Calculated properties

Calculations on the Ca3FeN3 (010) surface (space group Cmcm) (thickness t = 9.9 Å) with PET-OMat-S (machine-learned potential) yield a surface energy of 0.55 J/m². Calculations on the AlGa2In2N5 (100) surface (space group C2) (thickness t = 11.1 Å) with PET-OMat-S (machine-learned potential) yield a surface energy of 2.19 J/m². Calculations on the ordered InP0.5As0.5 (110) surface (space group P4/mmm) (thickness t = 13.9 Å) with DFT-r2SCAN yield a surface energy of 0.42 J/m². With DFT-HSE06, we obtain for the Mo5W4 (110) surface (space group I4/mmm) (thickness t = 13.3 Å) (remark: doubtful: it includes the strain energy of another functional's geometry) a surface energy of 3.44 J/m². With DFT-r2SCAN, we obtain for the (001) surface of Fe2Pd6Ag (space group C2/m) (7.6 Å film) a surface energy of 1.88 J/m². Calculations on the Ga5La4Y (110) surface (space group P4/mmm) (thickness t = 10.3 Å) with r²SCAN+SOC yield a surface energy of 0.92 J/m². Calculations on the In3Zr (100) surface (space group I4/mmm) (thickness t = 8.4 Å) with DFT-r2SCAN yield a surface energy of 1.22 J/m². Calculations on the Nb2Pd (100) surface (space group Fmmm) (thickness t = 7.2 Å) with MACE-MPA-0 (machine-learned potential) yield a surface energy of 2.19 J/m². With DFT (LDA), we obtain for the (010) surface of Al2BAs3 (space group Imm2) (17.1 Å film) (remark: doubtful: it includes the strain energy of another functional's geometry) a surface energy of 1.17 J/m². Calculations on the (100) surface of MgIrP (space group Pnma) (12.7 Å film) with DFT (LDA) (remark: doubtful: it includes the strain energy of another functional's geometry) yield a surface energy of 1.67 J/m². Calculations on the Pt2SnY (10-10) surface (space group P6_3/mmc) (thickness t = 11.7 Å) with r²SCAN+rVV10+SOC (remark: doubtful: it includes the strain energy of another functional's geometry) yield a surface energy of 1.99 J/m². With DFT-PBEsol, we obtain for the InKO2 (11-20) surface (space group P6_3/mmc) (thickness t = 5.0 Å) a surface energy of 0.90 J/m². Calculations on the (100) surface of ZrTiAg (space group I4mm) (9.3 Å film) with r²SCAN+SOC yield a surface energy of 1.90 J/m². Calculations on the Fe2Mn5Ni3 (110) surface (space group P4/mmm) (thickness t = 4.0 Å) with DFT-PBEsol yield a surface energy of 2.44 J/m². Calculations on the AlIn4P2Sb3 (100) surface (space group C2) (thickness t = 4.9 Å) with PBEsol+D3 (remark: doubtful: it includes the strain energy of another functional's geometry) yield a surface energy of 0.87 J/m². Calculations on the GaGe2Ni2 (100) surface (space group Pmmn) (thickness t = 6.0 Å) with r²SCAN+rVV10 yield a surface energy of 1.17 J/m².